Calculated properties

Q: What does r²SCAN+rVV10 give for SbSe in C2/m?
A: The density of states at the Fermi energy is 0.075 per eV per atom.

Q: What does r²SCAN+rVV10 give for As2TeSe2 in C2/m?
A: The As 4s electron count per atom (filled states) is 1.9, the barycentre of the filled part of the As 4s band referenced to the valence band edge E_v is -10.39 eV, the As 4p electron count per atom (filled states) is 2.9, the Te 5s electron count per atom (filled states) is 1.9, the barycentre of the filled part of the Te 5s band referenced to the valence band edge E_v is -10.96 eV and the Te 5p electron count per atom (filled states) is 4.0.

Task: estimate the r²SCAN result for CaAg2P2 in I4/mmm.
Answer: bare conduction-electron plasma energy E_p 3.36 eV, smallest eigenvalue of the unscreened plasma frequency tensor 2.86 eV, position of the lowest plasmon resonance 14.44 eV, fraction of incident sunlight absorbed by an opaque specimen 59 %, VLT (10 nm film) 39 % and spectral width of the indefinite-permittivity range 0.00 eV

Task: estimate the r²SCAN result for V₃WFe₂ in P4/mmm, No. 123.
Answer: Bader volume averaged over V sites 10.6 Å3, Bader volume averaged over W sites 18.4 Å3 and Bader volume averaged over Fe sites 14.9 Å3

Q: What does r²SCAN+rVV10 give for Sr₃As₂F in C2/c, No. 15?
A: The energy above the convex hull is 82 meV atom⁻¹, the cohesive energy is 4.15 eV/atom and the crystallographic density D_x is 4.32 g/cm3.

Task: estimate the r²SCAN+U result for Ge₂V₂O₇ in C2/c, No. 15.
Answer: bulk elastic modulus 100 GPa

Task: estimate the r²SCAN+U+rVV10 result for Tl₂CuI₂F₂ in P1̄, No. 2.
Answer: energy above the convex hull 42 meV atom⁻¹, crystallographic density D_x 7.06 g/cm3 and formation energy with SOC -1.144 eV/atom

Task: estimate the r²SCAN+rVV10 result for MnAuTe2 in P21/m.
Answer: manganese 3d density of states at the Fermi energy per eV per manganese atom 0.20, gold 5d density of states at the Fermi energy per eV per gold atom 0.066, tellurium 5s density of states at the Fermi energy per eV per tellurium atom 0.015 and tellurium 5p density of states at the Fermi energy per eV per tellurium atom 0.42